First-principles data

harmonic transition-state theory on RPBE//rev-vdW-DF2 run on CH₃CHCH₂NCH₃* → CH₃CHCHNCH₃* + H* on Al/Cu-terminated θ-CuAl₂(101) finished: log10 of the backward rate constant in s⁻¹ (300 °C, per site at unit coverages) = 3.7
RPBE//rev-vdW-DF2 run on CF₃C(O)CO(a) → CF₃CO(a) + CO(a) on the iridium (100) surface finished: activation barrier from the adsorbed reactant = 0.02 eV
LAK on r2SCAN geometries run on a-InZnO (In:Zn = 2:1), In atom (neighbours O at 2.07, 2.13, 2.17, 2.29 and 2.31 Å; H at 1.87 Å; nearest metal Zn at 3.22 Å; 1.87 Å from the defect) at an O vacancy holding two H (charge 0; as two H on metals; the missing O was bonded to 4 In; nearest metals In at 1.9 Å, In at 2.1 Å, In at 2.4 Å, In at 2.6 Å and In at 3.4 Å) (remark: such values missed their lab check, which had only other elements; a learned potential made the glass) finished: quadrupole coupling C_Q of ¹¹⁵In = -198 MHz, field-gradient asymmetry η = 0.77
HSE06 on r2SCAN geometries run on amorphous In-Ga-Zn-O (In:Ga:Zn = 10:1:1), O atom (bonded to 4 In; 2.66 Å from the defect) (the higher in coupling of 2 such) at an O vacancy with one H 3.1 Å away (charge -1; as H on metal; the missing O was bonded to 4 In; the metals nearest to the vacant site are In at 1.7 Å, In at 1.9 Å, In at 2.2 Å, In at 3.1 Å and In at 3.7 Å) (remark: such values missed their lab check; a learned potential made the glass; it may ionize in a larger cell; metals trap two of the electrons, and in HSE06 such forms are almost never as stable as charge +1) finished: quadrupole coupling C_Q of ¹⁷O = 2.74 MHz
DD-r2SCAN run on 4H-carborundum, Si_C-Oᵢ, at a cubic (k) C lattice site, total spin moment 1 μB in the +3 charge state and 0 μB in the +2 charge state (remark: one charge is never the lowest (negative U); such values missed their lab check) finished: vertical emission energy if radiative (electron capture at charge +3) = 2.68 eV, vertical photoionization energy (hole release from charge +3) = 0.82 eV
harmonic transition-state theory on rev-vdW-DF2 run on (CH₃)₃CNH₂(ads) → CH₃C(CH₂)(CH₃)NH₂(ads) + H(ads) on Me-amd-precovered (2.5 nm⁻²) Rh(111), 1.57 nm² cell, Me-amd: N,N'-dimethylacetamidinate (remark: this method missed its lab check on clean surfaces' barriers; may be too fast, as any rise to the separated fragments isn't counted) finished: log10 of the forward rate constant in s⁻¹ (200 °C) = 6.3, log10 of the forward rate constant in s⁻¹ (300 °C) = 7.4, log10 of the forward rate constant in s⁻¹ (400 °C) = 8.2
r2SCAN on r2SCAN+rVV10 geometries run on bare (110) face of NiAl, surface Al atom (bonded to 6 Ni and 4 Al, and to Cl and W of the adsorbate; 0.1 Å above the adsorbate-free surface's top heavy atom) beside intact adsorbed WCl6, 1.08 nm⁻² coverage (remark: partly dissociated, with a bond stretched by over 18%; may be in another magnetic state; at best metastable, as a reacted form is lower) finished: Bader charge of Al (ground state) = 1.79 e, Bader charge of Al (with the core hole, counting its charge) = 0.31 e
DD-PBE0 on HSE06 geometries run on Si (elemental silicon), S_Si-Hᵢ, charge 0, spin 1/2, about C3v symmetry, nucleus: Si with 4 Si at 2.35 to 2.36 Å, 3.86 Å from the atom with the most spin, mean of 3 alike (remark: the cell is far too small for this state) finished: net spin on the atom (in its Voronoi cell) = 0.009 electrons
HSE06 run on bixbyite diindium trioxide, Mo_In-Hᵢ, at the In site with 6 O neighbors (average distance 2.19 Å), spin moment 1 μB in the +3 charge state and 2 μB in the +2 charge state (remark: the pair isn't bound at some charges; such values missed their lab check) finished: relaxation energy (charge +3, from the geometry of charge +2) = 1.03 eV, Huang Rhys factor (charge +3, from the geometry of charge +2) = 22, effective phonon energy (charge +3, along the +3/+2 configuration coordinate) = 44 meV, effective phonon energy (charge +2, along the +3/+2 configuration coordinate) = 41 meV
HSE06 on r2SCAN geometries run on amorphous In-Ga-Zn-O (In:Ga:Zn = 1:1:4), Zn atom (bonded to 4 O at 1.91 to 2.06 Å), no defects, quench #5 (remark: such values missed their lab check; a learned potential made the glass) finished: quadrupole coupling C_Q of ⁶⁷Zn = -22.5 MHz
harmonic transition-state theory on RPBE//rev-vdW-DF2 run on CH₃OH* → CH₃O* + H* on Ru(101̄5) with 1.2 nm⁻² of preadsorbed 1,3-cyclohexadiene, 1.69 nm² cell, chd: 1,3-cyclohexadiene finished: log10 of the forward rate constant in s⁻¹ (200 °C) = 9.3, log10 of the forward rate constant in s⁻¹ (300 °C) = 9.9, log10 of the forward rate constant in s⁻¹ (400 °C) = 10.4, log10 of the backward rate constant in s⁻¹ (300 °C, per site at unit coverages) = 2.5
DD-r2SCAN run on zinc-blende GaAs (F-43m), Si on Ga's site next to a vacancy of Ga, in its lowest form at each charge (remark: the spin is unsure) finished: relaxation volume (charge 0) = -15.4 Å³, slope of the formation energy with tensile biaxial strain in the (001) plane (charge 0, minimum over orientations) = 48 meV/%, slope of the formation energy with tensile biaxial strain in the (001) plane (charge 0, maximum over orientations) = 100 meV/%, slope of the formation energy with tensile strain under uniaxial stress along [110] (charge 0, minimum over orientations) = -8 meV/%, slope of the formation energy with tensile strain under uniaxial stress along [110] (charge 0, maximum over orientations) = 60 meV/%
DD-r2SCAN run on HfSiO₄ (hafnium(IV) silicate) (I4₁/amd, No. 141), Si_Hf defect, total spin moment of 2 μB in the +2 charge state and 1 μB in the +1 charge state (remark: the same atoms are lower as another defect; such values missed their lab check) finished: relaxation energy (charge +2, from the geometry of charge +1) = 1.11 eV, Huang Rhys factor (charge +2, from the geometry of charge +1) = 28, effective phonon energy (charge +2, along the +2/+1 configuration coordinate) = 32 meV, relaxation energy (charge +1, from the geometry of charge +2) = 1.43 eV, Huang Rhys factor (charge +1, from the geometry of charge +2) = 34, effective phonon energy (charge +1, along the +2/+1 configuration coordinate) = 37 meV
HSE06 run on interstitial H near the interface of ZrO₂/SiO₂ on Si(001), first SiO₂/ZrO₂ interface (no. 2), 2.1 Å into the amorphous SiO₂, 1 O bonding in the +1 charge state, 1 Zr bonding in the -1 charge state (remark: one site in one model; one charge is only metastable; this method missed its lab check) finished: transition level above valence band of Si (0/-1) = -1.61 eV, transition level below conduction band of Si (0/-1) = 2.73 eV, transition level above valence band of amorphous SiO2 (0/-1) = 2.03 eV, transition level below conduction band of amorphous SiO2 (0/-1) = 5.44 eV, transition level above valence band of amorphous ZrO2 (0/-1) = 1.49 eV, transition level below conduction band of amorphous ZrO2 (0/-1) = 3.58 eV
PBEsol on HSE06 geometries run on Ge (germanium), V_Ge-Fᵢ, at the measured lattice, charge 0, spin 1/2, about Cs symmetry, nucleus: Ge with 4 Ge at 2.44 to 2.47 Å, 6.08 Å from the atom with the most spin, mean of 2 alike (remark: sensitive to the k-mesh; the isotropic part lacks core polarization) finished: isotropic ⁷³Ge hyperfine coupling a = -17.7 MHz, axial ⁷³Ge hyperfine coupling b (A∥ = a + 2b) = -0.62 MHz
r²SCAN run on Hf₀.₅Zr₀.₅O₂ (polar orthorhombic Pca2₁) doped with Zn on 3.12% of the cation sublattice and charge-balanced by vacancies on 1.56% of O sites, Zr₁₆Hf₁₅ZnO₆₃ SQS (one configuration), (111) film strained biaxially by -2%, collective polarization reversal with role reversal of polar and spacer layers (remark: the same calculation in r2SCAN+rVV10 missed its lab check; real films switch at far lower fields) finished: intrinsic coercive field from the path's steepest slope (forward) = 8.9 MV/cm, intrinsic coercive field from the path's steepest slope (backward) = 4.9 MV/cm